Computed values

With PBEsol, we obtain for the (110) surface of MnCoCdSi (P4mm) (3.9 Å film) an average nearest-neighbor distance of 2.444 Å, a separation of the film's two opposite outermost atomic planes of 2.258 Å and a smallest interatomic separation of 2.256 Å.

With HSE06, we obtain for Zn$_{2}$Cd$_{3}$Te$_{5}$ (010) (Cm) (4.5 Å film) an average nearest-neighbor distance of 2.643 Å, a separation of the film's two opposite outermost atomic planes of 2.813 Å and a smallest interatomic separation of 2.577 Å.